{"formula": "Sb4SeTe5", "sg": "#1", "case": "neutral Sb vacancy (V_Sb) (site 3 of 4), 30-site supercell, all Δμ = 0 relative to the elemental phases", "xc": "PET-MAD-S 1.6 (machine-learned potential)", "energy of formation [eV]": 1.3}
{"formula": "W4SeS7", "case": "neutral S vacancy (V_S) (site 2 of 3) in a sheet, 36-site supercell, all Δμ = 0 relative to the elemental phases", "xc": "GGA-PBE", "remark": "doubtful: it includes the strain energy of another functional's geometry", "energy of formation [eV]": 2.8}
{"formula": "iridium molybdenum oxide IrMoO5", "sg": "#38", "case": "neutral O vacancy (V_O) (next to 1 Ir and 1 Mo), biaxially strained by +1.2% in the (001) plane (ordered-cell indices), supercell of 28 atoms, chemical potentials of the pure elements", "xc": "GGA-PBEsol", "energy of formation [eV]": 3.5}
{"formula": "zinc-blende indium phosphide", "sg": "#216", "case": "neutral P vacancy (V_P), In-rich limit, 32-atom supercell", "xc": "RPBE", "remark": "doubtful: it includes the strain energy of another functional's geometry", "energy of formation [eV]": 1.7}
{"formula": "wolframite-type scandium niobate", "sg": "#13", "case": "neutral native Sc interstitial (Sc_i), 24-site supercell, all Δμ = 0 relative to the elemental phases", "xc": "GGA-PBEsol", "energy of formation [eV]": 0.0}
{"formula": "Ti8Si7Ge", "sg": "#12", "case": "neutral Ti vacancy (V_Ti) (site 1 of 3), 32-site supercell, all Δμ = 0 relative to the elemental phases", "xc": "PET-OMat-S (machine-learned potential)", "energy of formation [eV]": 1.6}
{"formula": "LiSbTe2", "sg": "#164", "case": "neutral native Sb interstitial (Sb_i), 36-site supercell, all Δμ = 0 relative to the elemental phases", "xc": "rev-vdW-DF2", "remark": "doubtful", "energy of formation [eV]": 2.2}
{"formula": "intermetallic YGa2", "sg": "#191", "case": "neutral Y vacancy (V_Y), Y-rich limit, 24-atom supercell", "xc": "PET-OMat-S (machine-learned potential)", "energy of formation [eV]": 3.1}